Computed values

La2RhCuAu (P21/m)
functional: r²SCAN
absorption of a small sphere in water (400 to 700 nm): 16 μm²/μm³
absorption of a small sphere in water (700 to 1350 nm): 6.0 μm²/μm³

Ca2ZrIr4Ge3 (P-4m2)
functional: r²SCAN
electrons per atom (filled shells, Zr 4d): 3.0
band centre from the Fermi level (filled shells, Zr 4d): -3.06 eV
electrons per atom (filled shells, Ir 5d): 8.2
band centre from the Fermi level (filled shells, Ir 5d): -3.01 eV
electrons per atom (filled shells, Ge 4s): 1.5
band centre from the Fermi level (filled shells, Ge 4s): -9.64 eV

scheelite-type NaIO$_{4}$ (I4$_{1}$/a, no. 88)
functional: r²SCAN
shear modulus: 18.2 GPa
Young's modulus: 46.4 GPa
Poisson ratio: 0.27
density: 4.24 g/cm³
hydrostatic bulk modulus: 34.0 GPa
universal anisotropy index: 0.13
experiment: density = 4.174 g/cm³ (H0_4, tetragonal)

CuAu8Ge2 (C2/m)
functional: r²SCAN
mean interband ε2 from 800 to 2500 nm: 55